Computed values

Q: What does HSE06 on r2SCAN+rVV10 geometries give for a vacuum-separated ZrO2 (010) slab containing 4 cation planes and constructed from the non-centrosymmetric orthorhombic structure (space group Pca2_1) (polar axis c, in-plane lattice relaxed, with areas as cut, bare) (remark: not checked against measurements)?
A: The surface energy per unit area (mean of both faces) is 1.69 J/m2, the relative energy with the bulk monoclinic (P21/c) phase set to zero is 769.9 meV per cation, the bulk energy difference ΔE, parent phase minus monoclinic (P21/c) phase is 62.7 meV per cation and the magnitude of the vacuum-level step across the film is 0.00 eV.

Task: estimate the r2SCAN on r2SCAN+rVV10 geometries result for a free-standing Hf0.5Zr0.5O2 slab (parent phase: antipolar orthorhombic Pbca, orientation: (010), cation layers: 4) (indexed on a 10.0 × 5.2 × 5.1 Å cell, Hf and Zr in alternate planes, bare) (remark: not checked against measurements).
Answer: surface energy per unit area (mean of both faces) 1.79 J/m2, relative energy with the bulk monoclinic (P21/c) phase set to zero 749.0 meV per cation, bulk energy difference ΔE, parent phase minus monoclinic (P21/c) phase 40.9 meV per cation and magnitude of the vacuum-level step across the film 0.01 eV

Q: What does r2SCAN on r2SCAN+rVV10 geometries give for a free-standing HfO2 slab (parent phase: antipolar orthorhombic Pbca, orientation: (100), cation layers: 6) (indexed on a 10.0 × 5.2 × 5.0 Å cell, with 1 × (O replaced by NH) on each face per 26 Å² cell) (remark: not checked against measurements)?
A: The surface energy per unit area (mean of both faces, relative to the crystal and free NH3 and H2O at 0 K) is 2.80 J/m2, the energy above the monoclinic bulk (space group P21/c), with NH3 and H2O referenced to the free molecules at 0 K is 809.4 meV per cation, the bulk energy difference ΔE, parent phase minus monoclinic (P21/c) phase is 44.1 meV per cation and the surface functionalization energy per O replaced by NH (from the bare film, reactant NH3, byproduct H2O, negative if downhill) is 1.125 eV.